crystal, theory, remark, result
largely disordered Y3Ni on amorphous Al2O3 with 2 O/nm² between them, r2SCAN, a learned potential made the glass, work function of the separated electrode 3.014 eV; work of separation W_sep without relaxation 3.608 J/m2
"amorphous ZrO2–crystalline AgIr interface, with 7 O/nm² at the interface", r2SCAN, a learned potential made the glass, work function of the separated electrode 5.339 eV; work of separation W_sep without relaxation 2.268 J/m2
crystalline TaWN2 on amorphous HfSiO4, r2SCAN, a learned potential made the glass, work function of the separated electrode 5.078 eV; work of separation W_sep without relaxation 0.755 J/m2
Ta3Cu on amorphous HfSiO4, r2SCAN, a learned potential made the glass, work function of the separated electrode 3.947 eV; work of separation W_sep without relaxation 1.800 J/m2
crystalline TiWN2 on amorphous Al2O3 with 7 O/nm² between them, r2SCAN, a learned potential made the glass, work function of the separated electrode 6.254 eV
amorphous HfO2–Ta3Zn interface, r2SCAN, a learned potential made the glass, work function of the separated electrode 4.051 eV; work of separation W_sep without relaxation 2.346 J/m2
"amorphous HfSiO4–crystalline MoTiC2 interface, with 2 O/nm² at the interface", r2SCAN, a learned potential made the glass, work function of the separated electrode 5.193 eV; work of separation W_sep without relaxation 1.508 J/m2
amorphous Al2O3–BiMo interface, r2SCAN, a learned potential made the glass, work function of the separated electrode 4.023 eV; work of separation W_sep without relaxation 0.166 J/m2
"amorphous ZrO2–crystalline Ru3Nb interface, with 4.5 O/nm² at the interface", r2SCAN, a learned potential made the glass, work function of the separated electrode 5.197 eV; work of separation W_sep without relaxation 3.182 J/m2
amorphous HfO2–crystalline TaVC2 interface, r2SCAN, a learned potential made the glass, work function of the separated electrode 3.835 eV; work of separation W_sep without relaxation 1.665 J/m2
CrW on amorphous ZrO2, r2SCAN, a learned potential made the glass, work function of the separated electrode 4.277 eV; work of separation W_sep without relaxation 3.159 J/m2
crystalline Tc on amorphous Al2O3, r2SCAN, a learned potential made the glass, work function of the separated electrode 4.715 eV; work of separation W_sep without relaxation 1.910 J/m2